{"compound": "hydrogen–vacancy complex (one H in V_O) in amorphous InGaZnO4 quenched at a rate of 270 K ps⁻¹", "method": "DFT-HSE06", "remark": "a learned potential made the glass; not checked against measurements; leaves out levels buried in the valence band; some of its traps are shallow in r2SCAN, and may ionise in a larger cell", "σ of the occupied KS defect level over sites, charge -1 [eV]": 0.47}
{"compound": "V_O in amorphous In-Ga-Zn-O (In:Ga:Zn = 1:3:2 at. ratio)", "method": "DD-PBE0", "remark": "a learned potential made the glass; may be too deep; leaves out levels buried in the valence band", "σ of the occupied KS defect level over sites, charge 0 [eV]": 0.29}
{"compound": "amorphous gallium zinc oxide (Ga:Zn = 1:1 in atomic ratio) with interstitial hydrogen", "method": "DFT-r2SCAN", "remark": "a learned potential made the glass; not checked against measurements; leaves out levels buried in the valence band; some of its traps are shallow in r2SCAN, and may ionise in a larger cell", "standard deviation over sites of the filled Kohn-Sham defect level (charge -1, as a hydroxyl beside two trapped electrons) [eV]": 0.33}
{"compound": "substitutional hydrogen on an oxygen site, H_O, in amorphous indium gallium zinc oxide (In:Ga:Zn = 10:1:1)", "method": "DFT-HSE06", "remark": "a learned potential made the glass; not checked against measurements; leaves out levels buried in the valence band; some of its traps are shallow in r2SCAN, and may ionise in a larger cell", "σ of the occupied KS defect level over sites, charge -1 [eV]": 0.29}
{"compound": "interstitial H in amorphous In-Ga-Zn oxide (In:Ga:Zn = 2:1:3)", "method": "DFT-HSE06", "remark": "a learned potential made the glass; not checked against measurements; leaves out levels buried in the valence band; some of its traps are shallow in r2SCAN, and may ionise in a larger cell", "standard deviation over sites of the filled Kohn-Sham defect level (charge -1, as a hydroxyl beside two trapped electrons) [eV]": 0.46}
{"compound": "H_i in a-In-Ga-Zn-O (In:Ga:Zn = 3:2:1)", "method": "DD-PBE0", "remark": "a learned potential made the glass; not checked against measurements; leaves out levels buried in the valence band; some of its traps are shallow in r2SCAN, and may ionise in a larger cell", "standard deviation over sites of the filled Kohn-Sham defect level (charge -1, as a hydroxyl beside two trapped electrons) [eV]": 0.39}
{"compound": "O vacancy capturing one H in amorphous In-Zn-O (In:Zn = 1:1)", "method": "DFT-r2SCAN", "remark": "a learned potential made the glass; not checked against measurements; leaves out levels buried in the valence band; some of its traps are shallow in r2SCAN, and may ionise in a larger cell", "σ of the occupied KS defect level over sites, charge -1 [eV]": 0.17}
{"compound": "V_O in amorphous In-Ga-Zn-O (In:Ga:Zn = 1:4:1 at. ratio)", "method": "HISS", "remark": "a learned potential made the glass; leaves out levels buried in the valence band; some of its traps are shallow in r2SCAN, and may ionise in a larger cell", "σ of the occupied KS defect level over sites, charge 0 [eV]": 0.50}
{"compound": "an O vacancy holding one H in amorphous Ga-Zn oxide (Ga:Zn = 1:2)", "method": "HISS", "remark": "a learned potential made the glass; not checked against measurements; leaves out levels buried in the valence band; some of its traps are shallow in r2SCAN, and may ionise in a larger cell", "σ of the occupied KS defect level over sites, charge -1 [eV]": 0.46}
{"compound": "interstitial H in amorphous Ga2O3", "method": "HSE06 (relaxed in HSE06)", "remark": "a learned potential made the glass; not checked against measurements; leaves out levels buried in the valence band; some of its traps are shallow in r2SCAN, and may ionise in a larger cell", "standard deviation over sites of the filled Kohn-Sham defect level (charge -1, as a hydroxyl beside two trapped electrons) [eV]": 0.43}
{"compound": "amorphous indium zinc oxide (In:Zn = 1:2 in atomic ratio) with interstitial hydrogen", "method": "DFT-HSE06", "remark": "a learned potential made the glass; not checked against measurements; leaves out levels buried in the valence band; some of its traps are shallow in r2SCAN, and may ionise in a larger cell", "standard deviation over sites of the filled Kohn-Sham defect level (charge -1, as a hydroxyl beside two trapped electrons) [eV]": 0.43}
{"compound": "amorphous indium zinc oxide (In:Zn = 2:1 in atomic ratio) with interstitial hydrogen", "method": "HSE06 (relaxed in HSE06)", "remark": "a learned potential made the glass; not checked against measurements; leaves out levels buried in the valence band; some of its traps are shallow in r2SCAN, and may ionise in a larger cell", "standard deviation over sites of the filled Kohn-Sham defect level (charge -1, as a hydroxyl beside two trapped electrons) [eV]": 0.32}
{"compound": "V_O in amorphous In-Ga-Zn-O (In:Ga:Zn = 1:3:6 at. ratio)", "method": "HSE06 (relaxed in HSE06)", "remark": "a learned potential made the glass; probably too shallow; leaves out levels buried in the valence band; some of its traps are shallow in r2SCAN, and may ionise in a larger cell", "σ of the occupied KS defect level over sites, charge 0 [eV]": 0.37}
{"compound": "O vacancy capturing one H in amorphous In-Zn-O (In:Zn = 1:5)", "method": "DFT-HSE06", "remark": "a learned potential made the glass; not checked against measurements; leaves out levels buried in the valence band; some of its traps are shallow in r2SCAN, and may ionise in a larger cell", "σ of the occupied KS defect level over sites, charge -1 [eV]": 0.35}
{"compound": "substitutional hydrogen on an oxygen site, H_O, in amorphous indium gallium zinc oxide (In:Ga:Zn = 4:1:1)", "method": "DFT-r2SCAN", "remark": "a learned potential made the glass; not checked against measurements; leaves out levels buried in the valence band; some of its traps are shallow in r2SCAN, and may ionise in a larger cell", "σ of the occupied KS defect level over sites, charge -1 [eV]": 0.28}
{"compound": "interstitial H in amorphous In-Ga oxide (In:Ga = 1:1)", "method": "DD-PBE0", "remark": "a learned potential made the glass; not checked against measurements; leaves out levels buried in the valence band; some of its traps are shallow in r2SCAN, and may ionise in a larger cell", "standard deviation over sites of the filled Kohn-Sham defect level (charge -1, as a hydroxyl beside two trapped electrons) [eV]": 0.42}
{"compound": "amorphous indium gallium oxide (In:Ga = 1:2 in atomic ratio) with interstitial hydrogen", "method": "DFT-HSE06", "remark": "a learned potential made the glass; not checked against measurements; leaves out levels buried in the valence band; some of its traps are shallow in r2SCAN, and may ionise in a larger cell", "standard deviation over sites of the filled Kohn-Sham defect level (charge -1, as a hydroxyl beside two trapped electrons) [eV]": 0.40}
{"compound": "an O vacancy in amorphous In-Ga-Zn oxide (In:Ga:Zn = 5:1:6)", "method": "HISS", "remark": "a learned potential made the glass; leaves out levels buried in the valence band; some of its traps are shallow in r2SCAN, and may ionise in a larger cell", "σ of the occupied KS defect level over sites, charge 0 [eV]": 0.49}